We ran r2SCAN+rVV10 on Br5RhY4 [C2/m] and found that its field gradient Vzz (Rh) is -9.40 ×10²¹ V/m² and its field gradient's asymmetry (Rh) is 0.78.

When the 237Np Mössbauer spectrum of Na3NpSb2Te6 [C2/m] is calculated with r2SCAN+rVV10, the isomer shift against NpAl2 (Np) is 22 mm/s.

When C2LaLiN4 [P2_1/m] (at 300 K) is calculated with r2SCAN, the lattice thermal conductivity is 4.9 W/(m K), the isotopically pure lattice thermal conductivity is 4.9 W/(m K), the lattice thermal conductivity in 100 nm grains is 3.6 W/(m K), the lattice thermal diffusivity is 2.3 mm²/s and the heat capacity weighted anharmonic linewidth percent of frequency is 2.1.

We ran r2SCAN+rVV10 with HSE06 band edges on the 2D heterostructure ZrNI/BiTeI (remark: unreliable, as it has next to no gap) and found that its electron barrier from the lower sheet into the upper is 1.118 eV.

When C2/c Y2MoO6(100) on Fd-3m MgIn2S4(100) is calculated with r2SCAN+rVV10, the work of separation is 0.90 J/m² and the interface dipole is -0.47 eV.

When Cd5OS4 [I-4m2] is calculated with r2SCAN + spin-orbit coupling (remark: The undoped crystal's own electrons and holes change the coefficient by 10 μV/K or more up to 10¹⁸ per cm³ at 900 K, and the second set's often at heavier doping and lower temperature too. Those values hang on the gap, and on giving electrons and holes the same relaxation time. r2SCAN usually makes a gap too narrow. HSE06 gives these bands a gap of 1.73 eV), the undoped conductivity over relaxation time (a, 600 K) is 0.00011 ×10¹⁸ per Ω m s and the undoped conductivity over relaxation time (c, 600 K) is 0.00011 ×10¹⁸ per Ω m s.

When IrNi [R-3m] is calculated with r2SCAN, the field gradient Vzz (Ir) is 5.01 ×10²¹ V/m², the field gradient's asymmetry (Ir) is 0.00, the quadrupole coupling size (Ir) is 98.8 MHz and the highest NQR line (Ir) is 49.4 MHz.

We ran HSE06 on a beryllium vacancy defect (VBe) in Ag2BeGeSe4 [I-4] and found that its transition level above valence band (-1/-2) is 0.61 eV and its transition level below conduction band (-1/-2) is 1.08 eV.

We ran r2SCAN + spin-orbit coupling on gadolinium orthovanadate [I4_1/a] and found that its magnetic anisotropy constant is -0.036 MJ/m³ and its magnetic anisotropy energy is -0.016 meV per magnetic atom.

When AuGa3Y [I4mm] is calculated with r2SCAN, the field gradient Vzz (Au) is -10.7 ×10²¹ V/m², the field gradient's asymmetry (Au) is 0.00, the quadrupole coupling size (Au) is 142 MHz and the highest NQR line (Au) is 71.0 MHz.

We ran r2SCAN+rVV10 on BiCl6Na2 [C2/m] and found that its formation energy is -1.47 eV per atom.

When AuScSi [Pnma] is calculated with r2SCAN, the field gradient Vzz (Au) is -13.3 ×10²¹ V/m² and the field gradient's asymmetry (Au) is 0.54.

When Co2Fe2Y [I4/mmm] is calculated with r2SCAN + spin-orbit coupling, the orbital moments (spins along c, Y) is -0.008 μB, the orbital moments (spins along c, Fe) is 0.055 μB, the orbital moments (spins along a, Y) is -0.010 μB and the orbital moments (spins along a, Fe) is 0.050 μB.

When Sb(0001) on LiCl(110) (rock salt structure) is calculated with r2SCAN+rVV10, the spacing is 3.00 Å.

We ran r2SCAN on ZnNiCr4S8 [F-43m] and found that its Curie temperature is 191 K, its mean field temperature is 270 K, its Curie Weiss temperature is -43 K, its spin wave stiffness is 119 meV Å² and its exchange stiffness is 1.9 pJ/m.

When monolayer MoSe2 on Al(110) is calculated with r2SCAN+rVV10, the change of vacuum level on adding the sheet is 0.362 eV.